Calculated properties

[DFT-r2SCAN] TlSe-type thallium indium sulfide, [001], [100] shear strain component = +4.5% (remark: without LO-TO splitting): top zone-centre optical mode = 337 1/cm
[PBE+D3(BJ)] HfSSe [#10], biaxially strained by +0.75% in the (100) plane (remark: without LO-TO splitting): top zone-centre optical mode = 308 1/cm
[MACE-MPA-0 (machine-learned potential)] KSrNb2O6 [P4/mmm] (remark: without LO-TO splitting): top zone-centre optical mode = 625 1/cm
[rigid-ion Morse (force field)] GeO8Sn3 [#148] (remark: without LO-TO splitting): top zone-centre optical mode = 815 1/cm